Calculated properties

PBEsol run on trigonal YAl2N3 (10-10) (space group P-3m1, No. 164), 8.1-Å-thick slab finished: surface energy σ = 2.86 J/m^2